First-principles data

Q: What does r2SCAN give for MgIn2SnN4 (I-42m)?
A: The C13 is 117.0 GPa, the C33 is 179.1 GPa, the C44 is 93.23 GPa, the Voigt-Reuss-Hill Poisson ratio ν_VRH is 0.309, the polycrystalline P-wave velocity is 5.997 km s⁻¹ and the v_t (polycrystal) is 3.152 km s⁻¹.

Task: estimate the AM05 result for YZrN2 (P4/mmm).
Answer: C13 91.01 GPa, C33 468.8 GPa, C44 144.0 GPa, Voigt-Reuss-Hill Poisson ratio ν_VRH 0.207, polycrystalline P-wave velocity 7.959 km s⁻¹ and v_t (polycrystal) 4.838 km s⁻¹

Q: What does r2SCAN give for LaZrN2 (P4/mmm)?
A: The C13 is 99.36 GPa, the C33 is 352.7 GPa, the C44 is 106.9 GPa, the Voigt-Reuss-Hill Poisson ratio ν_VRH is 0.253, the polycrystalline P-wave velocity is 6.749 km s⁻¹ and the v_t (polycrystal) is 3.881 km s⁻¹.

Q: What does PBEsol+D3(BJ) give for MgLi2PbS4 (I-42m)?
A: The C13 is 34.89 GPa, the C33 is 44.01 GPa, the C44 is 19.35 GPa, the Voigt-Reuss-Hill Poisson ratio ν_VRH is 0.352, the polycrystalline P-wave velocity is 4.084 km s⁻¹ and the v_t (polycrystal) is 1.954 km s⁻¹.

Q: What does vdW-DF-C09 give for ordered AlAs0.25Sb0.75 (I-42m)?
A: The C13 is 43.55 GPa, the C33 is 85.60 GPa, the C44 is 39.86 GPa, the Voigt-Reuss-Hill Poisson ratio ν_VRH is 0.273, the Vickers hardness predicted by an empirical model is 4.660 GPa and the polycrystalline P-wave velocity is 4.925 km s⁻¹.

Task: estimate the PBEsol result for LuAuAg (I4mm).
Answer: C13 80.75 GPa, C33 204.6 GPa, C44 48.61 GPa, Voigt-Reuss-Hill Poisson ratio ν_VRH 0.321, polycrystalline P-wave velocity 3.540 km s⁻¹ and v_t (polycrystal) 1.817 km s⁻¹

Q: What does PBEsol give for CdAl2Te4 (P-42m)?
A: The C13 is 22.78 GPa, the C33 is 43.39 GPa, the C44 is 19.82 GPa, the Voigt-Reuss-Hill Poisson ratio ν_VRH is 0.288, the polycrystalline P-wave velocity is 3.308 km s⁻¹ and the v_t (polycrystal) is 1.805 km s⁻¹.

Q: What does PBEsol give for ordered Cd0.8Zn0.2S (I-4m2)?
A: The C13 is 57.60 GPa, the C33 is 82.05 GPa, the C44 is 28.53 GPa, the median photon energy of the optical transitions is 5.628 eV, the Voigt-Reuss-Hill Poisson ratio ν_VRH is 0.362 and the polycrystalline P-wave velocity is 4.380 km s⁻¹.

Task: estimate the PBEsol result for Cs2MoI6 (P-3m1).
Answer: C13 4.01 GPa, C33 21.22 GPa, C44 2.22 GPa, max. atomic spin moment m_s 1.532 μB, Voigt-Reuss-Hill Poisson ratio ν_VRH 0.320 and polycrystalline P-wave velocity 1.878 km s⁻¹

Q: What does PBEsol give for MnRuNi2Al4 (P4/mmm)?
A: The C13 is 148.8 GPa, the C33 is 195.8 GPa, the C44 is 127.8 GPa, the max. atomic spin moment m_s is 2.260 μB, the Voigt-Reuss-Hill Poisson ratio ν_VRH is 0.313 and the polycrystalline P-wave velocity is 6.514 km s⁻¹.

Q: What does LDA give for CdHfN2 (P3m1)?
A: The C13 is 113.7 GPa, the C33 is 365.3 GPa, the C44 is 26.56 GPa, the Voigt-Reuss-Hill Poisson ratio ν_VRH is 0.351, the polycrystalline P-wave velocity is 5.260 km s⁻¹ and the v_t (polycrystal) is 2.521 km s⁻¹.

Q: What does WC give for LiTaTe2 (P6_3/mmc)?
A: The C13 is 37.27 GPa, the C33 is 80.20 GPa, the C44 is 38.15 GPa, the Voigt-Reuss-Hill Poisson ratio ν_VRH is 0.237, the polycrystalline P-wave velocity is 3.690 km s⁻¹ and the v_t (polycrystal) is 2.165 km s⁻¹.